Formula & Space group & Method & Remark & Formation enthalpy [eV per atom] \\
\hline
CaLaAgS$_{2}$Se & Cmcm & MACE-MPA-0 (machine-learned potential) & - & -1.55 \\
K$_{4}$F$_{3}$Br & Pmmm & hybrid DFT (HSE06) & - & -2.49 \\
W$_{3}$Ta$_{2}$TiAl$_{2}$ & Pm & DFT (r2SCAN) & - & -0.14 \\
YFeNi$_{4}$ & F$\bar{4}$3m & rMS-RPBEl & - & -0.17 \\
Ge$_{3}$P$_{4}$ & P$\bar{4}$3m & DFT (r2SCAN) & - & 0.03 \\
LaScO$_{2}$Se & Cmcm & hybrid DFT (HSE06) & - & -3.21 \\
ordered Cd$_{0.4}$Hg$_{0.4}$Zn$_{0.2}$Se & I$\bar{4}$m2 & DFT (LDA) & doubtful: it includes the strain energy of another functional's geometry & -0.39 \\
RuAl$_{2}$ & I4/mmm & SCAN & - & -0.83 \\
Hf$_{4}$GaGeC$_{2}$ & P$\bar{6}$m2 & MACE-MPA-0 (machine-learned potential) & - & -0.82 \\
ordered Hf$_{0.5}$Zr$_{0.5}$Ni$_{2}$ & P$\bar{3}$m1 & MACE-MPA-0 (machine-learned potential) & - & -0.45 \\
Au6In2Ag & C2/m & PET-MAD-S 1.6 (machine-learned potential) & - & -0.11 \\
PdNi$_{3}$Ge$_{2}$ & P4mm & DFT (PBEsol) & - & -0.39 \\
Cd$_{3}$Y$_{3}$AgCuZn & P$\bar{6}$ & AM05 & doubtful: it includes the strain energy of another functional's geometry & -0.35 \\
Ta3Nb3Pt2 & Pmm2 & DFT (r2SCAN) & - & -0.46 \\
Ga$_{5}$Sb$_{2}$AsTe$_{3}$ & Pmm2 & PET-OMAD-S (machine-learned potential) & - & -0.22 \\
YLu$_{5}$Ru$_{4}$Ni$_{2}$ & I4/mmm & vdW-DF-cx & doubtful: it includes the strain energy of another functional's geometry & -0.44 \\
A15 Mo$_{3}$Ir & - & DFT (LDA) & doubtful: it includes the strain energy of another functional's geometry & -0.08 \\
MoAg4 & I4/mmm & DFT (PBEsol) & - & 0.23 \\
LaCu3As2 & P-3m1 & vdW-DF & doubtful: it includes the strain energy of another functional's geometry & -0.43 \\
ordered Sr$_{0.5}$Ca$_{0.5}$Lu$_{2}$O$_{4}$ & Amm2 & DFT (r2SCAN) & - & -3.65 \\
MoCu2 & I4/mmm & r2SCAN+D3(BJ) & - & 0.19 \\
SrMgSi4 & P6/mmm & DFT (r2SCAN) & - & -0.05 \\
Ti$_{2}$InN & R$\bar{3}$m & DFT (PBEsol) & - & -1.19 \\
MgCd$_{6}$S$_{7}$ & R3m & optB88-vdW & doubtful: it includes the strain energy of another functional's geometry & -0.92 \\